Calculated properties

glassy InGaZnO4, In atom (neighbours O at 2.15, 2.16, 2.20, 2.21, 2.26 and 2.35 Å; nearest metal Zn at 3.16 Å; 5.27 Å from the defect) at an O vacancy (charge +1; the missing O was bonded to 2 In and 2 Zn; nearest metals Zn at 1.9 Å, In at 2.1 Å, In at 2.4 Å, Ga at 3.0 Å and Zn at 3.4 Å) | r2SCAN (remark: not checked against measurements; a learned potential made the glass; it may ionize in a larger cell; this method's Ga and In couplings were 30 to 70% too small in two measured radicals; the isotropic part lacks core polarization; this form is never the stable one in HSE06) | isotropic part of the ¹¹⁵In hyperfine tensor: 91.1 MHz | smallest-magnitude eigenvalue of the In-115 hyperfine matrix: 90.3 MHz | principal value of A(¹¹⁵In) with the second-largest magnitude: 90.5 MHz | principal value of A(¹¹⁵In) with the largest magnitude: 92.5 MHz